Computed values

Y substituting for Al neighboring C substituting for O (YAl–CO) in α-aluminium oxide (q = +3, S = 1/2, approximately C1 symmetry) was studied in DD-PBE0 on HSE06 geometries, where its N↑ − N↓ summed over all Al atoms equals 0.07 electrons, its N↑ − N↓ summed over all C atoms equals 0.63 electrons, its N↑ − N↓ summed over all O atoms equals 0.26 electrons and its N↑ − N↓ summed over all Y atoms equals 0.04 electrons.